Simulation summary

Crystal; Space group; Case; Theory; Remark; Result
a 2-atom Ru cluster on bare Si(100), with buckled dimers (p(2×2)); -; lowest form found, including any reaction with the surface; r2SCAN+rVV10; "this method missed its lab check; it reacts with the surface, and a lower structure may well be missing"; "energy gain per atom on clustering of isolated adatoms (positive if clustering is favorable) 0.72 eV; excess energy per atom relative to the bulk metal 0.99 eV; mean adsorption energy per atom relative to free atoms (positive = exothermic) 5.68 eV"
gaseous PdMe2; -; name: dimethylpalladium; ωB97X-D3(BJ); -; ZPVE 1.949 eV
an adlayer of Cp on Si-terminated ZrSi2(021) (axes c < a < b); -; 1.53 nm² cell; rev-vdW-DF2; not checked against measurements; "mean reaction energy per adsorbate for forming the adlayer from CH4(g) and H2(g), at 0.7 nm⁻² 5.03 eV; mean reaction energy per adsorbate for forming the adlayer from CH4(g) and H2(g), at 1.3 nm⁻² 5.04 eV; mean reaction energy per adsorbate for forming the adlayer from CH4(g) and H2(g), at 2.0 nm⁻² 5.15 eV; mean reaction energy per adsorbate for forming the adlayer from CH4(g) and H2(g), at 2.6 nm⁻² 5.32 eV; mean reaction energy per adsorbate for forming the adlayer from CH4(g) and H2(g), at 3.3 nm⁻² 5.47 eV; mean reaction energy per adsorbate for forming the adlayer from CH4(g) and H2(g), at 3.9 nm⁻² 5.54 eV"
atomic H on the Al/Rh-terminated RhAl(110) surface; -; 1.3 H atoms/nm², most stable site; rev-vdW-DF2; -; "frequency ν of the softest of the three localized H modes with the host held fixed 547 cm⁻¹; median of the three hydrogen vibration frequencies in the rigid-lattice approximation 816 cm⁻¹; H vibrational frequency (highest of three modes, frozen lattice) 1051 cm⁻¹"
amorphous HfO2 with 6.7 OH/nm²; -; "H2O adsorbed on a full inhibitor layer of pyrrole (bound by pyrrole + OH* → C4H4N* + H2O; 3.3 per nm²), 1.19 nm² cell"; transition-state theory on ωB97M-V//r2SCAN+rVV10; "r2SCAN+rVV10 missed its lab check on layers' densities and losses; one patch of a glass that a learned potential made"; "Arrhenius parameter Ea of molecular desorption at 250 °C 0.99 eV; log10 of the molecular desorption rate constant in s⁻¹ at 150 °C 4.5; log10 of the molecular desorption rate constant in s⁻¹ at 250 °C 6.8; log10 of the molecular desorption rate constant in s⁻¹ at 350 °C 8.3; log10 of the molecular desorption rate constant in s⁻¹ at 450 °C 9.4"
the gas-phase reaction W(NEtMe)6 → WH(NEtMe)5 + MeN=CHMe; -; -; transition-state theory on r2SCAN-D4//PBE0-D3(BJ); not checked against measurements; "log10[k∞(200 °C)/s⁻¹] -12.4; log10[k∞(300 °C)/s⁻¹] -7.9; log10[k∞(400 °C)/s⁻¹] -4.8"
H migration toward the interior of CoSi2 at its Co/Si-terminated (110) facet; -; 1.2 H atoms/nm², from its most stable site on the surface to that up to 2.15 Å deep, no tunneling; BEEF-vdW + harmonic transition-state theory on rescaled rev-vdW-DF2 geometries and vibrations; not checked against measurements; "log10 of the rate coefficient in 1/s at 200 °C 1.6; log10 of the rate coefficient in 1/s at 300 °C 3.7; log10 of the rate coefficient in 1/s at 400 °C 5.1"
splitting of chemisorbed or physisorbed CH3OH into CH3* + OH* on aluminum-terminated θ-CuAl2(001); -; -; r2SCAN+rVV10//rev-vdW-DF2; the same calculation in rev-vdW-DF2 missed its lab check; "activation energy from the adsorbed reactant 1.17 eV; Ea,app (from the gas-phase reactant) 0.26 eV"
MoCp(CO)2(NO) adsorbed on Mo(321) precovered with 1.8 (Cp) per nm²; -; 1.67 nm² cell; RPBE//rev-vdW-DF2; "the same calculation in rev-vdW-DF2 missed its lab check on clean surfaces; an adsorbed state may be short-lived"; adsorption energy E_ads (negative = bound) -2.16 eV
transfer of one I atom from adsorbed Al(Me-amd)I2 to the Al/Co-terminated CoAl(110) surface to give adsorbed Al(Me-amd)I; -; Me-amd: N,N'-dimethylacetamidinate; harmonic transition-state theory on optB88-vdW//rev-vdW-DF2; the same calculation in rev-vdW-DF2 missed its lab check on barriers; log10 of the reaction probability per incident gas molecule at 300 °C 0.0
4H-silicon carbide; -; O–F defect pair (O(i)–F(C)), 4H polytype, charge 0, spin 1/2, on the quasi-cubic site of C, about Cs symmetry, nucleus: Si with 4 C at 1.87 to 1.90 Å, 3.06 Å from the atom with the most spin; HSE06 hybrid DFT; "probably depends on the cell's size; the isotropic part lacks core polarization"; "isotropic hyperfine constant a(²⁹Si) -24.3 MHz; axial spin-dipolar term b of the ²⁹Si A-tensor (A∥ = a_iso + 2b) -1.90 MHz"
tungsten disilicide (WSi2); I4/mmm, No. 139; C11b structure, in tension along [100], other stresses relaxed; r2SCAN meta-GGA; past the first instability in r2SCAN; "σ_true at 15% tensile strain 40.3 GPa; σ_true at 15.7% tensile strain 40.4 GPa; σ_true at 16.2% tensile strain 40.3 GPa; σ_true at 16.9% tensile strain 39.7 GPa; σ_true at 17.5% tensile strain 38.2 GPa"
wurtzite GaN; P63mc; Hf on Ga's site, charge +1, no free-carrier scattering, averaged over directions; HSE06 (partly with r2SCAN force constants) + T-matrix and Boltzmann transport; "the same calculation in r2SCAN missed its lab check on dopants that give free carriers; the defect's scattering is probably a little low; from a small supercell, whose images affect the defect strongly"; "defect concentration for a 10% reduction in lattice thermal conductivity at 300 K 4.8e+18 cm⁻³; defect concentration for a 50% reduction in lattice thermal conductivity at 300 K 7.5e+19 cm⁻³"
clean ruthenium (0001) surface; -; "(2,4-dimethylpentadienyl)(ethylcyclopentadienyl)ruthenium adsorbed on a full inhibitor layer of butanal (bound by butanal → C4H7O* + ½ H2; 3.8 per nm²), 1.57 nm² cell"; transition-state theory on r2SCAN+rVV10; "not checked against measurements; with estimated vibrations"; "Arrhenius parameter Ea of molecular desorption at 250 °C 0.62 eV; log10 of the prefactor of molecular desorption in s⁻¹ at 250 °C 18.9; log10 of the molecular desorption rate constant in s⁻¹ at 150 °C 11.5; log10 of the molecular desorption rate constant in s⁻¹ at 250 °C 12.9"
the reaction AlI2* → AlI* + I* on Al/Ir-terminated IrAl(110); -; -; rev-vdW-DF2; DFT didn't follow the whole path; "Al-I bond length in the transition state (breaking bond) 2.91 Å; magnitude of the TS imaginary frequency with the slab atoms held fixed 20 cm⁻¹; q_Bader(ads) at the TS 0.74 e; ΔE_ZPE‡ for the forward reaction 0.00 eV"
ordered In0.125Al0.875N; Cm, No. 8; W substituting for Al, an ordered alloy, on the 4b site with 4 N neighbours at a mean 1.90 Å, with the pure elements as reservoirs; HSE06 hybrid DFT; "a hybrid suits this metal reservoir poorly; not checked against measurements"; formation energy in the -1 charge state with the Fermi level at the valence band maximum 10.44 eV
amorphous In-Ga-Zn-O (In:Ga:Zn = 3:1:2); -; "In atom (bonded to 5 O; 3.45 Å from the defect) at interstitial H (charge -1; as H on metal; nearest metals In at 1.7 Å, Ga at 2.9 Å, In at 3.0 Å, In at 3.4 Å and In at 3.4 Å)"; LAK on r2SCAN geometries; "such values missed their lab check, which had only other elements; a learned potential made the glass; usually not the lowest form at this charge"; indium-115 quadrupolar coupling C_Q -140 MHz
O3 on a-Al2O3 with 7.2 F per nm²; -; coverage 0.90 per nm², intact; r2SCAN+rVV10; "not checked against measurements; the gap nearly closes, so it's sensitive to the cell and method; one small patch, and a learned potential made the glass; the surface is metastable, as it has a lower form"; adsorption energy (negative if bound) -0.79 eV
iPrOH adsorbed on bare NiAl(110); -; coverage 1.08 per nm², intact; rev-vdW-DF2; -; min. d(O–Al), adsorbate O to surface Al 2.02 Å
gas-phase reaction VEt4 → VEt3 + Et; -; -; a collision-limit estimate on r2SCAN-D4//PBE0-D3(BJ); not checked against measurements; "upper bound on log10(k∞/s⁻¹) at 200 °C -1.3; upper bound on log10(k∞/s⁻¹) at 300 °C 2.4; upper bound on log10(k∞/s⁻¹) at 400 °C 5.0"
copper(I) oxide (Cu2O); Pn-3m, No. 224; P substituting for Cu; r2SCAN meta-GGA; -; "P–O nearest-neighbour bond length for charge -2 1.59 Å; Δr(P) from the lattice site, q = -2 1.04 Å"
gas-phase BF2Cl fragmenting into BFCl and atomic fluorine; -; -; r2SCAN-D4//ωB97X-D3(BJ); not checked against measurements; dissociation energy at 0 K 7.05 eV
amorphous In-Ga-Zn-O (In:Ga:Zn = 4:2:3); -; O atom (neighbours Ga at 1.85 Å (which has 4 O), Zn at 1.91 Å (4 O), In at 2.14 Å (5 O)), defect-free, quenched sample 3; HSE06 ΔSCF on r2SCAN geometries; "not checked against measurements; a learned potential made the glass"; ΔEB(O 1s) with respect to the pristine-film O average -0.30 eV
gaseous Nb(SH)⁻; -; quartet, anion of: (sulfanyl)niobium; PBE0-D3(BJ)//ωB97X-D3(BJ); a ground state's spin is unsure; sextet energy relative to the quartet (without ZPE) -0.13 eV
the gas-phase dissociative electron attachment e⁻ + IrCp(CO)(NCMe) → Ir(CO)(NCMe)⁻ + Cp; -; NCMe: acetonitrile; ωB97M-V//ωB97X-D3(BJ); "not checked against measurements; far from the other functionals; a ground state's spin is unsure"; thermochemical threshold at 0 K 2.93 eV
EtNH2 adsorbed on α-cristobalite SiO2(101) with 4.9 single silanols per nm²; -; coverage 0.61 per nm², intact; HSE06-D3//r2SCAN+rVV10; the same calculation in r2SCAN+rVV10 missed its lab check; adsorption energy (negative if bound) -0.91 eV
a Si dangling bond (backed by two N and one O) near the interface of Si4O5N2 on Si(001); -; 4.1 Å into the amorphous Si4O5N2 from interface 1, total charge 0, reaction: Si-F + H2O → Si-OH + HF; HSE06 hybrid DFT; "one path at one site in one model; an end point may not be fully relaxed; not checked against measurements"; Ea (forward) 1.72 eV
tetragonal (P42/nmc) Hf0.5Zr0.5O2 with La on 6.25% of the cation sites and compensating vacancies on 1.56% of the O sites; -; clamped to the polar phase's (111) plane at +2% biaxial strain, in its own lowest orientation, one quasi-random Hf15Zr15La2O63 cell; r2SCAN+rVV10; "not checked against measurements; the tetragonal cell is distorted, and is tetragonal only on average"; mean optical dielectric constant 4.82
surface reaction cyclo[CH(SiCl2)CHCHCHCH](ads) → Cp(ads) + SiCl2(ads) on Si-terminated hexagonal MoSi2(10-11); -; -; r2SCAN+rVV10//rev-vdW-DF2; not checked against measurements; energy change of the surface reaction, each species adsorbed on its own 0.46 eV
amorphous Si3N4 with 4.3 NH2 and 4.3 NH per nm², carrying the product of RuO4 → RuO4* (with new covalent bonds); -; reaction RuO2(μ-O)2* + H2 → (RuO2(μ-O)2·H2)* (with its H-H bond parted), 1.16 nm² cell; optB88-vdW//r2SCAN+rVV10; "not checked against measurements; its edge-sharing tetrahedra may be unusually reactive; one patch of a glass that a learned potential made; the precursor's own reaction is doubtful; the slab has a lower form"; energy change of reaction from isolated reactants to adsorbed products -1.95 eV
the reaction 3/4 [AlH(CH3)2]2(g) + 1/2 [RhCl3]2(g) → Rh(s) + 3/2 Al(CH3)Cl2(g) + 3/2 CH4(g); -; -; ωB97M-V with measured sublimation enthalpies; this method missed its lab check; heat of reaction at 298 K (ΔH) -6.39 eV
trinickel silicide (Ni3Si); Pm-3m, No. 221; Si vacancy defect; r2SCAN meta-GGA; "not checked against measurements; uses lower magnetic states in which it wasn't relaxed"; "ΔVm 3.3 Å3; Vineyard attempt frequency 130 THz; magnitude of the unstable-mode frequency at the saddle point 3.8 THz"